DFT results

rev-vdW-DF2 predicts that MoO2F2 adsorbed on Mo(110) precovered with 14.3 Zn per nm² (1.12 nm² cell) (remark: this method missed its lab check on clean surfaces; it may split as it lands) has a change in E_ads with respect to the pristine surface (positive = less strongly bound) of 2.93 eV.